Calculated properties

When amorphous As40Te50Se10 is calculated with r2SCAN+rVV10 (remark: a learned potential made the glass; its conductivities tend to be high), the k_min(300 K) in the Cahill-Pohl model is 0.25 W/m-K, the Cahill-Pohl minimum thermal conductivity at high temperature is 0.26 W/m-K, the P-wave velocity VP is 2.21 km s⁻¹ and the transverse sound velocity vt is 1.21 km s⁻¹.

We ran r2SCAN+rVV10 on amorphous Si76La24 oxynitride with 48% N (remark: a learned potential made the glass) and found that its k_min(300 K) in the Cahill-Pohl model is 1.1 W/m-K, its Cahill-Pohl minimum thermal conductivity at high temperature is 1.3 W/m-K, its P-wave velocity VP is 6.19 km s⁻¹ and its transverse sound velocity vt is 3.40 km s⁻¹.

When a-Zr0.48Ta0.29Al0.18Si0.05O2.06 is calculated with r2SCAN+rVV10 (remark: a learned potential made the glass), the k_min(300 K) in the Cahill-Pohl model is 0.97 W/m-K, the Cahill-Pohl minimum thermal conductivity at high temperature is 1.1 W/m-K, the P-wave velocity VP is 5.14 km s⁻¹ and the transverse sound velocity vt is 2.74 km s⁻¹.

We ran r2SCAN+rVV10 on a-Ta0.59Al0.41O2.09 (remark: a learned potential made the glass) and found that its k_min(300 K) in the Cahill-Pohl model is 0.87 W/m-K, its Cahill-Pohl minimum thermal conductivity at high temperature is 0.95 W/m-K, its P-wave velocity VP is 4.42 km s⁻¹ and its transverse sound velocity vt is 2.52 km s⁻¹.

When a-Hf0.85Si0.1Al0.05O1.98 is calculated with r2SCAN+rVV10 (remark: a learned potential made the glass), the k_min(300 K) in the Cahill-Pohl model is 0.95 W/m-K, the Cahill-Pohl minimum thermal conductivity at high temperature is 1.1 W/m-K, the P-wave velocity VP is 4.88 km s⁻¹ and the transverse sound velocity vt is 2.60 km s⁻¹.

We ran r2SCAN+rVV10 on a-In0.45Sn0.4W0.15O1.93 (remark: a learned potential made the glass) and found that its k_min(300 K) in the Cahill-Pohl model is 0.85 W/m-K, its Cahill-Pohl minimum thermal conductivity at high temperature is 0.93 W/m-K, its P-wave velocity VP is 4.62 km s⁻¹ and its transverse sound velocity vt is 2.35 km s⁻¹.

When a-ZnSnInOx (Zn:Sn:In = 75:20:5) is calculated with r2SCAN+rVV10 (remark: a learned potential made the glass), the k_min(300 K) in the Cahill-Pohl model is 0.94 W/m-K, the Cahill-Pohl minimum thermal conductivity at high temperature is 1.1 W/m-K, the P-wave velocity VP is 5.08 km s⁻¹ and the transverse sound velocity vt is 2.52 km s⁻¹.

We ran r2SCAN+rVV10 on a-Ga0.78Sn0.22O1.61 (remark: a learned potential made the glass) and found that its k_min(300 K) in the Cahill-Pohl model is 1.0 W/m-K, its Cahill-Pohl minimum thermal conductivity at high temperature is 1.2 W/m-K, its P-wave velocity VP is 5.44 km s⁻¹ and its transverse sound velocity vt is 2.90 km s⁻¹.